Simulation summary

gas-phase dissociation Mg(vinyl)Cl⁻ → Mg(vinyl)⁻ + Cl; ωB97M-V//ωB97X-D3(BJ) (remark: not checked against measurements); dissociation energy at 0 K 4.47 eV
gas-phase dissociation Hf(NMe2)2(OEt)⁺ → Hf(NMe2)2⁺ + OEt; ωB97M-V//ωB97X-D3(BJ) (remark: not checked against measurements; a structure keeps a stray imaginary mode); dissociation energy at 0 K 5.29 eV
loss of I⁻ from gaseous SnBr$_{2}$I⁻ to give SnBr$_{2}$; ωB97M-V//ωB97X-D3(BJ) (remark: not checked against measurements); dissociation energy at 0 K 1.84 eV
loss of H⁻ from gaseous SiH$_{2}$(NH$_{2}$)⁻ to give SiH(NH$_{2}$); ωB97M-V//ωB97X-D3(BJ) (remark: not checked against measurements); dissociation energy at 0 K 2.32 eV
gas-phase dissociation MoOCl(NEt2)⁺ → MoOCl⁺ + NEt2; ωB97M-V//ωB97X-D3(BJ) (remark: not checked against measurements); dissociation energy at 0 K 4.24 eV
gas-phase dissociation ZnH(NiPr2)⁺ → ZnH + NiPr2⁺ (rearranged); ωB97M-V//ωB97X-D3(BJ) (remark: not checked against measurements); dissociation energy at 0 K 0.97 eV
the gas-phase dissociation MnI(CO)3⁺ → MnI(CO)2 + CO⁺; ωB97M-V//ωB97X-D3(BJ) (remark: not checked against measurements; far from the other functionals); dissociation energy at 0 K 8.01 eV
the gas-phase dissociation SiPhCl2⁻ → SiCl2 + Ph⁻; ωB97M-V//ωB97X-D3(BJ) (remark: not checked against measurements); dissociation energy at 0 K 3.67 eV
gas-phase dissociation IrCp(C2Me2)(CO)⁺ → Ir(C2Me2)(CO) + Cp⁺, C2Me2: 2-butyne; ωB97M-V//ωB97X-D3(BJ) (remark: not checked against measurements); dissociation energy at 0 K 5.34 eV
dissociation of gaseous CH$_{2}$F⁺ into CH$_{2}$ and F⁺; ωB97M-V//ωB97X-D3(BJ) (remark: not checked against measurements); dissociation energy at 0 K 13.65 eV
loss of F⁻ from gaseous ZrF(OH)⁻ to give Zr(OH); ωB97M-V//ωB97X-D3(BJ) (remark: not checked against measurements); dissociation energy at 0 K 4.11 eV
gas-phase dissociation GeH3(OMe)⁺ → GeH2(OMe) + H⁺; ωB97M-V//ωB97X-D3(BJ) (remark: not checked against measurements); dissociation energy at 0 K 7.41 eV
gas-phase dissociation HfMe2⁻ → HfMe⁻ + CH3; ωB97M-V//ωB97X-D3(BJ) (remark: not checked against measurements); dissociation energy at 0 K 3.37 eV
gas-phase dissociation GaMe2(vinyl)⁻ → GaMe(vinyl) + CH3⁻; ωB97M-V//ωB97X-D3(BJ) (remark: not checked against measurements; the ion is at best metastable); dissociation energy at 0 K 3.15 eV
gas-phase dissociation Ge(dmamp)⁻ (rearranged) → Ge + dmamp⁻, dmamp: 1-dimethylamino-2-methyl-2-propoxo; ωB97M-V//ωB97X-D3(BJ) (remark: not checked against measurements; an atom's spin-orbit lowering may be too small); dissociation energy at 0 K 2.43 eV
the gas-phase dissociation Nb(O)H⁻ → NbH⁻ + O; ωB97M-V//ωB97X-D3(BJ) (remark: not checked against measurements; a ground state's spin is unsure); dissociation energy at 0 K 7.85 eV
gas-phase fragmentation [Ni(CO)$_{2}$(PF$_{3}$)]⁺ → [Ni(CO)$_{2}$]⁺ + PF$_{3}$; ωB97M-V//ωB97X-D3(BJ) (remark: not checked against measurements; far from the other functionals; the double hybrid and the other functionals disagree); dissociation energy at 0 K 0.82 eV
gas-phase dissociation APTES⁺ → Si(OEt)3 + NH2CH2CH2CH2⁺ (rearranged), parent molecule: (3-aminopropyl)triethoxysilane; ωB97M-V//ωB97X-D3(BJ) (remark: not checked against measurements); dissociation energy at 0 K 1.99 eV
gas-phase dissociation SF4Cl⁺ → SF3Cl⁺ (as loosely held pieces) + F; ωB97M-V//ωB97X-D3(BJ) (remark: not checked against measurements); dissociation energy at 0 K 2.90 eV
gas-phase dissociation Ge(OH)(Me-amd)⁺ → Ge(Me-amd) + OH⁺, Me-amd: N,N'-dimethylacetamidinato; ωB97M-V//ωB97X-D3(BJ) (remark: not checked against measurements); dissociation energy at 0 K 9.59 eV
the gas-phase dissociation RhO(OH)⁻ → Rh(OH)⁻ + O; ωB97M-V//ωB97X-D3(BJ) (remark: not checked against measurements; a ground state's spin is unsure; spin-contaminated); dissociation energy at 0 K 5.27 eV
gas-phase dissociation IrCp(CO)(NH3)⁺ → IrCp(CO)⁺ + NH3; ωB97M-V//ωB97X-D3(BJ) (remark: not checked against measurements); dissociation energy at 0 K 2.39 eV
gas-phase dissociation TiCp(NMe2)3⁺ → Ti(NMe2)3⁺ + Cp; ωB97M-V//ωB97X-D3(BJ) (remark: not checked against measurements); dissociation energy at 0 K 2.47 eV
loss of neutral Ir from gas-phase Ir(PF$_{3}$)⁺ to give PF$_{3}$⁺; ωB97M-V//ωB97X-D3(BJ) (remark: not checked against measurements; includes a large, rough spin-orbit shift); dissociation energy at 0 K 5.61 eV
gas-phase dissociation MoMe5⁻ → MoMe4 + CH3⁻; ωB97M-V//ωB97X-D3(BJ) (remark: not checked against measurements); dissociation energy at 0 K 2.46 eV
gas-phase dissociation SiPhF2⁻ → SiF2 + Ph⁻; ωB97M-V//ωB97X-D3(BJ) (remark: not checked against measurements); dissociation energy at 0 K 2.89 eV
gas-phase dissociation CF3O⁺ (much stretched) → CF3 + O⁺, parent molecule: trifluoromethoxy radical; ωB97M-V//ωB97X-D3(BJ) (remark: not checked against measurements; unsure, as CCSD(T) disagrees; DFT may falsely share the charge between the ion's pieces); dissociation energy at 0 K 5.30 eV
gas-phase dissociation TiF4(NMe3)⁻ → TiF3(NMe3) + F⁻; ωB97M-V//ωB97X-D3(BJ) (remark: not checked against measurements); dissociation energy at 0 K 3.20 eV
elimination of neutral CH$_{2}$OH from gaseous C$_{2}$F$_{5}$CH$_{2}$OH⁻ (a loosely bound anionic complex) to form C$_{2}$F$_{5}$⁻, parent molecule: 2,2,3,3,3-pentafluoro-1-propanol; ωB97M-V//ωB97X-D3(BJ) (remark: not checked against measurements); dissociation energy at 0 K 2.23 eV
gas-phase dissociation GaMe2(NCO)⁺ → GaMe(NCO) + CH3⁺; ωB97M-V//ωB97X-D3(BJ) (remark: not checked against measurements); dissociation energy at 0 K 3.57 eV
gas-phase dissociation StBu⁻ → (CH3)2CS + CH3⁻, parent molecule: tert-butanethiyl radical; ωB97M-V//ωB97X-D3(BJ) (remark: not checked against measurements); dissociation energy at 0 K 3.34 eV
gas-phase dissociation AlCl3(NCMe)⁺ → AlCl3⁺ + MeCN, NCMe: acetonitrile; ωB97M-V//ωB97X-D3(BJ) (remark: not checked against measurements); dissociation energy at 0 K 2.73 eV